Calculated properties

formula & space group & method & non-f band gap (PBEsol, valence from the Hubbard-I limit) [eV] \\
\hline
In2Ho4O9 & No. 36 & DFT-PBEsol & 2.3 \\